DFT results

| Compound | Functional | Remark | Result |
|---|---|---|---|
| a single Ti adatom on Ru(10-10) | transition-state theory on PBEsol | the same calculation in r2SCAN+rVV10 missed its lab check on barriers | hop frequency per pathway in the second easiest direction at 25 °C 0.00011 s⁻¹; hop frequency per pathway in the second easiest direction at 100 °C 0.20 s⁻¹; hop frequency per pathway in the second easiest direction at 250 °C 1100 s⁻¹; hop frequency per pathway in the second easiest direction at 400 °C 120000 s⁻¹ |
| Na monomer on bare RuAl(110) | transition-state theory on r2SCAN+rVV10 with rev-vdW-DF2's prefactor | this method missed its lab check on barriers; the program warned about an electronic state; the slab's magnetism may be an artefact | hop frequency per pathway in the second easiest direction at 25 °C 1.2e+10 s⁻¹; hop frequency per pathway in the second easiest direction at 100 °C 3.2e+10 s⁻¹ |
| a single Ge adatom on Al(110) | transition-state theory on r2SCAN+rVV10 | this method missed its lab check on barriers; the search for paths was incomplete; a saddle lies slightly off the traced path | hop frequency per pathway in the second easiest direction at 25 °C 0.00060 s⁻¹; hop frequency per pathway in the second easiest direction at 100 °C 0.77 s⁻¹; hop frequency per pathway in the second easiest direction at 250 °C 2700 s⁻¹; hop frequency per pathway in the second easiest direction at 400 °C 250000 s⁻¹ |
| Bi monomer on bare GaAs(110) | transition-state theory on r2SCAN+rVV10 | this method missed its lab check on barriers | hop frequency per pathway in the second easiest direction at 25 °C 5.8e-09 s⁻¹; hop frequency per pathway in the second easiest direction at 100 °C 8.1e-05 s⁻¹; hop frequency per pathway in the second easiest direction at 250 °C 4.3 s⁻¹; hop frequency per pathway in the second easiest direction at 400 °C 1800 s⁻¹ |
| Mg monomer on bare InAs(110) | transition-state theory on rev-vdW-DF2 with r2SCAN+rVV10's prefactor | the same calculation in r2SCAN+rVV10 missed its lab check on barriers; the adatom is metastable, as it's lower once it enters or rearranges the surface | hop frequency per pathway in the second easiest direction at 25 °C 0.00018 s⁻¹; hop frequency per pathway in the second easiest direction at 100 °C 0.41 s⁻¹; hop frequency per pathway in the second easiest direction at 250 °C 2700 s⁻¹; hop frequency per pathway in the second easiest direction at 400 °C 360000 s⁻¹ |